## Janus monolayer of SnS-type Ge₂SSe with the GeS half above and the GeSe half below, relaxed from a polar start
DFT-PBEsol results
remark: not checked against measurements
armchair lattice constant: 4.065 angstrom
zigzag-direction cell parameter: 3.846 angstrom
separation of the two outermost atomic planes: 2.49 angstrom
off-centre shift of the cations in the armchair direction: 0.308 angstrom
2D in-plane polarisation: 330 pC/m
ΔV (vacuum above minus vacuum below): -0.008 V

## SnS-type SnSiS₂ monolayer, SiS side up and SnS side down, relaxed from a polar start
DFT-PBEsol results
remark: not checked against measurements; another form is lower than the polar one
armchair lattice constant: 4.431 angstrom
zigzag-direction cell parameter: 3.611 angstrom
separation of the two outermost atomic planes: 2.70 angstrom
off-centre shift of the cations in the armchair direction: 0.533 angstrom
ΔV (vacuum above minus vacuum below): -1.063 V